[r2SCAN+rVV10] TlHgPF6 (space group Cm): electron effective mass along b = 0.46 m₀, effective electron mass at 2° to the a* axis = 0.50 m₀, electron mass 2° off the c-axis = 1.3 m₀
[r²SCAN] YInGa2S6 (space group C2/c): electron effective mass at 4° from [10−1] = 0.27 m₀, electron effective mass me* at 22° from the (001) normal = 0.34 m₀, electron effective mass along b = 0.38 m₀
[r²SCAN] Fr4PtS (space group P4/mmm): in-plane (ab) electron effective mass = 0.32 m₀, electron m* (∥ c) = 0.41 m₀
[r2SCAN+U+rVV10] K2MnGeBr6 (space group R-3): in-plane (ab) electron effective mass = 0.60 m₀, electron m* (∥ c) = 0.53 m₀
[r2SCAN+rVV10] Cs3Sm2TmSe6 (space group C2/m): electron effective mass along b = 0.44 m₀, electron m* (∥ a) = 0.44 m₀, out-of-plane (⊥ ab) electron effective mass m* = 0.58 m₀
[r2SCAN+U] NaMnVO4 (space group Cmcm): electron effective mass along b = 7.3 m₀, electron m* (∥ a) = 8.9 m₀, electron m* (∥ c) = 10 m₀
[r²SCAN] Ca3GaP3 (space group Cmce): electron m* (∥ c) = 0.46 m₀, electron effective mass along b = 0.46 m₀, electron m* (∥ a) = 0.79 m₀
[r²SCAN] K4CrO5 (space group I4): in-plane (ab) electron effective mass = 42 m₀
[r²SCAN] BaAg2PbF8 (space group I-4): in-plane (ab) electron effective mass = 0.62 m₀, electron m* (∥ c) = 0.57 m₀
[r2SCAN+U] Na4Sc3VO8 (space group R-3m): in-plane (ab) electron effective mass = 5.5 m₀, electron m* (∥ c) = 7.9 m₀
[r²SCAN] Fr2NaMnH6 (space group P-3m1): in-plane (ab) electron effective mass = 1.4 m₀, electron m* (∥ c) = 2.2 m₀
[r2SCAN+rVV10] OsBr3Cl2 (space group P-1): electron effective mass at 2° from [11−1] = 3.2 m₀, electron effective mass at 17° from [011] = 12 m₀, electron effective mass at 11° from [1−10] = 46 m₀
[r²SCAN] CaAg6F8 (space group R-3): in-plane (ab) electron effective mass = 0.51 m₀, electron m* (∥ c) = 0.62 m₀
[r²SCAN] NaBeBO3 (space group P-1): electron mass 10° off the c-axis = 0.46 m₀, electron effective mass at 18° from the a axis = 0.57 m₀, electron effective mass at 11° from the normal to the ac plane = 0.62 m₀
[r2SCAN+rVV10] Rb2Na2PuSe4 (space group C2/m): electron effective mass along b = 13 m₀, effective electron mass at 3° to the a* axis = 13 m₀, electron mass 3° off the c-axis = 41 m₀
[r2SCAN+U] FeVO4 (space group C2/m): electron effective mass along b = 2.4 m₀, electron effective mass at 20° from [101] = 3.9 m₀, electron effective mass at 14° from [10−1] = 21 m₀